Simulation summary

r2SCAN+rVV10 predicts that NaPa2TaO8 (I-42m) has a formation energy per atom of -3.45 eV per atom. r²SCAN gives CaMg5SbAs3 (P3m1) a DOS effective mass m_d* for holes of 1.84 m₀, a splitting between the top two valence bands at the VBM of 0.00 eV, a smallest energy separation to the next band among states near the valence band maximum of 0.00 eV and a limited DOS effective mass of electrons of 1.57 m₀. DD-r2SCANH with spin-orbit coupling predicts that the barium magnesium hydride BaMgH4 (Cmcm) has a DD-r²SCANH E_g(min. direct) − E_g(fundamental) of 0.33 eV. r2SCAN+rVV10 gives HfGeSb2Te6 (Cm) a V/N of 32.2 Å^3/atom. r²SCAN gives the Li-In compound LiIn2 (P-3m1) a V/N of 22.8 Å^3/atom. DD-r2SCANH with spin-orbit coupling predicts that the barium titanium oxide Ba2TiO4 (I4/mmm) has a DD-r²SCANH E_g(min. direct) − E_g(fundamental) of 0.13 eV. r²SCAN gives the lithium hafnium fluoride LiHfF5 (I-4) a low-frequency dielectric constant of 7.6. r²SCAN gives Li3Ga5Si2 (P-4m2) a V/N of 16.6 Å^3/atom. r²SCAN predicts that the lithium iridium selenide LiIrSe2 (P-3m1) (remark: without LO-TO splitting) has a highest Γ-point phonon frequency of 284 1/cm. Boltzmann equation in r2SCAN gives KBeB3N4 (P-6m2) (temperature: 300) a lattice thermal conductivity (κ_xx + κ_yy + κ_zz)/3 at room temperature (r2SCAN, BTE) of 18.46 W/mK, a lattice thermal conductivity along the least conductive direction at room temperature (r2SCAN) of 2.55 W/mK, a κ_ph anisotropy (most conductive over least conductive direction) at room temperature in r2SCAN of 10.4, a mean relative phonon linewidth at room temperature (r2SCAN) of 4.0 % and a relative coherence contribution to the lattice thermal conductivity at room temperature (BTE, r2SCAN) of 1 %. r²SCAN predicts that Cl2O (I41/amd) has a Cl EFG V_zz of 63.72 10²¹ V/m², an EFG asymmetry parameter η at Cl of 0.06, a ³⁵Cl NQR frequency of 62.98 MHz and a magnitude of the quadrupole coupling constant (QCC) of ³⁵Cl of 125.88 MHz. r²SCAN predicts that Ca3Al2N4 (P21/c) has a calculated Kane energy at the minimum direct band gap of 0.69 eV. r2SCAN+rVV10 gives the cesium hafnium oxide Cs2Hf2O5 (C2/m) a formation energy per atom of -3.07 eV per atom. r2SCAN, averaged at 300 K gives K2Ga2As2O7 (Imm2) a direction-averaged hole mass of 2.20 m₀. When MnAs (P63/mmc) is measured, the formation enthalpy is -56.9 kJ/mol, or -0.295 eV/atom (298.15 K). r²SCAN gives α-MnAs (P63/mmc) a formation energy per atom of -0.45 eV per atom. r2SCAN with independent particles and HSE06's gap, where absorption reaches 1 per μm gives TlAsSe2 (Cm) (gap: HSE06, wavelength: 589, thickness: 500) (remark: by direct transitions alone, 0.13 eV above the indirect gap) a photon energy at α = 1 × 10⁴ cm⁻¹ of 0.62 eV. r²SCAN predicts that Cs2NaAsF6 (Fm-3m) has a formation energy per atom of -2.69 eV per atom. r²SCAN predicts that BaSiH6 (R-3m) (temperature: 600, doping: 21) has a (S²σ)_max for electron doping along the highest-PF axis (CRTA, τ = 10 fs, T = 600 K) of 10.2 μW/(cm K²), a m*_cond (p = 10²¹ cm⁻³, T = 600 K) of 1.21 m₀, a N_v*K* (p = 10²¹ cm⁻³, T = 600 K) of 2.5 and a maximum p-type power factor along the best axis at 600 K (τ = 10 fs) of 35.0 μW/(cm K²). r²SCAN gives the scandium chloride ScCl3 (Immm) an optical dielectric constant of 3.38, a min. optical phonon freq. of 106 1/cm, a max. Gamma-point phonon frequency (incl. LO/TO splitting) of 398 1/cm, a maximum principal refractive index n_max of 1.91 and a max. principal BEC of Sc of 4.62 e. r2SCAN+rVV10 predicts that LaBi2O4I (P4/mmm) has a formation energy per atom of -2.11 eV per atom. r2SCAN+rVV10 predicts that Bi2OS2 (P4/nmm) has a low-frequency dielectric constant of 134.9. r²SCAN gives the lanthanum scandium nitride La3ScN4 (Cmmm) a theoretical density of 6.38 g/cc, an energy above the convex hull of competing phases of 172 meV per atom, a cohesive energy per atom of 5.88 eV per atom and a DOS at the Fermi level of 0.02 per eV per atom. PBEsol gives ZrBe5 (P6/mmm) a resistivity anisotropy ρ_max/ρ_min of 1.01, a phonon-limited electrical resistivity at room temperature in the lowest-resistivity direction of 31.65 μΩ·cm, a ρ(300 K) for 8 nm × 8 nm wire of 55.3 μΩ·cm, an electron mean free time in the Drude model at room temperature of 13.0 fs, a DFT-PBEsol intraband plasma frequency of 3.44 eV and a phonon contribution to the electrical resistivity at 77 K (Ziman formula) of 3.43 μΩ·cm. r²SCAN gives 1T-SnSeS (temperature: 600, doping: 20) a ratio of best-axis to polycrystalline power factor (n-type) of 1.35.